formula & symmetry & case & functional & unit-cell edge length a [Å] & unit-cell parameter b [Å] & lattice parameter c [Å] & crystallographic density D$_{x}$ [g cm⁻³] & average nearest-neighbor distance [Å] & distance from nitrogen to the closest atom in its first coordination shell [Å] \\
\hline
In3AlN4 & Pm & +1.5% biaxial strain in the (001) plane & DFT-r2SCAN & 5.640 & 3.469 & 5.902 & 6.147 & 2.032 & 1.901 \\